DFT results

Calculations on Nb substituting for V in A15 V3Si (space group Pm-3n) (1 in 24) with DFT-r2SCAN yield a substitution energy E_sub of 0.38 eV. With DFT-r2SCAN, we obtain for Ni substituting for Mn (site 1 of 2) in SrMn2O4 (space group C2/c) (1 in 8) (remark: doubtful: it includes the strain energy of another functional's geometry) a substitution energy E_sub of 2.76 eV. With DFT-PBEsol, we obtain for an Al-for-Sn substitution (next to 3 S and 3 Se) in rhombohedral Sn4S5Se3 (space group R3m) (substituted fraction x = 1/8) a substitution energy E_sub of -0.58 eV. With r2SCAN+SOC, we obtain for an In-for-Si substitution (site 3 of 3) in monoclinic Sn2Si5Ge7 (space group Cm) (substituted fraction x = 1/10) (remark: doubtful: it includes the strain energy of another functional's geometry) a substitution energy E_sub of 0.31 eV. Calculations on a Sb-for-Se substitution (next to 2 Mo and 1 W) in a sheet of W2MoS4Se2 (substituted fraction x = 1/6) with DFT (LDA) (remark: doubtful: it includes the strain energy of another functional's geometry) yield a substitution energy E_sub of 2.16 eV. With DFT-PBEsol, we obtain for N substituting for C in rock-salt SiC (space group Fm-3m) (1 in 27) a substitution energy E_sub of -2.02 eV. With DFT-r2SCAN, we obtain for an Ag-for-Au substitution in pyrite-type gold diantimonide (substituted fraction x = 1/8) a substitution energy E_sub of 0.58 eV. Calculations on a Sn-for-Al substitution in cubic intermetallic RuCuAl (space group F-43m) (substituted fraction x = 1/8) with AM05 (remark: doubtful: it includes the strain energy of another functional's geometry) yield a substitution energy E_sub of 0.37 eV. Calculations on a N-for-P substitution (next to 4 In) in trigonal In3Al3P2Sb4 (space group P3m1) (substituted fraction x = 1/6) with PBE+D3(BJ) (remark: doubtful: it includes the strain energy of another functional's geometry) yield a substitution energy E_sub of 1.35 eV. With SevenNet-l3i5 (machine-learned potential), we obtain for N substituting for O (3-fold site) in SnSiO4 (space group Cmmm) (1 in 16) a substitution energy E_sub of 4.40 eV. Calculations on an Al-for-Zn substitution (site 4 of 4) in rhombohedral Zn3S2Se (space group R3) (substituted fraction x = 1/12) with SevenNet-0 (machine-learned potential) yield a substitution energy E_sub of -0.22 eV. Calculations on a Pb-for-In substitution in cubic In4Sb3As (space group P-43m) (substituted fraction x = 1/16) with PET-OMat-S (machine-learned potential) yield a substitution energy E_sub of 0.68 eV. Calculations on a substitutional Ag dopant in fcc scandium (substituted fraction x = 1/27) with DFT-PBE (remark: doubtful: it includes the strain energy of another functional's geometry) yield a substitution energy E_sub of -0.07 eV. With r2SCAN+rVV10, we obtain for a N-for-O substitution in cubic barium zirconium tin oxide Ba2ZrSnO6 (space group Fm-3m) (substituted fraction x = 1/24) (remark: doubtful: it includes the strain energy of another functional's geometry) a substitution energy E_sub of 5.59 eV. With MACE-MPA-0 (machine-learned potential), we obtain for a Ge-for-Ga substitution in rhombohedral gallium aluminum oxide GaAl3O6 (space group R3) (substituted fraction x = 1/4) a substitution energy E_sub of 1.70 eV. Calculations on a W-for-Hf substitution in monoclinic hafnium titanium silicide HfTi3Si4 (space group Pm) (substituted fraction x = 1/4) with DFT-PBEsol yield a substitution energy E_sub of 1.60 eV.